Compound	Space group	Method	Remark	Highest phonon wavenumber at q = 0 (without LO–TO splitting) [cm^-1]
MnTa2W2Cr	C2/m	PET-OMat-S (machine-learned potential)	without LO-TO splitting	344